Simulation summary

1. gas-phase reaction BCl3 + (CH3)3CNH2 → BCl2NHC(CH3)3 + HCl: ωB97M-V//ωB97X-D3(BJ) reaction enthalpy at 298 K -57.7 kJ/mol, Gibbs energy of reaction at 100 °C and 1 bar -48.7 kJ/mol, Gibbs energy of reaction at 200 °C and 1 bar -45.9 kJ/mol, Gibbs energy of reaction at 300 °C and 1 bar -43.1 kJ/mol, Gibbs energy of reaction at 400 °C and 1 bar -40.4 kJ/mol
2. reaction Ti(CH3)Cl3(g) + SiH2Cl2(g) → Ti(SiHCl2)Cl3(g) + CH4(g): PBE0-D3(BJ)//ωB97X-D3(BJ) (remark: not checked against measurements) reaction enthalpy at 298 K -6.6 kJ/mol